NaZn₃(CO₃)₄ (R32); r2SCAN; avg. Bader vol. (Na) 8.3 Å^3; avg. Bader vol. (Zn) 8.7 Å^3; avg. Bader vol. (C) 2.9 Å^3; avg. Bader vol. (O) 13.1 Å^3
CuGaP2Cl4 (Ccce); r²SCAN+rVV10; avg. Bader vol. (Cu) 14.3 Å^3; avg. Bader vol. (Ga) 10.7 Å^3; avg. Bader vol. (P) 23.4 Å^3; avg. Bader vol. (Cl) 30.6 Å^3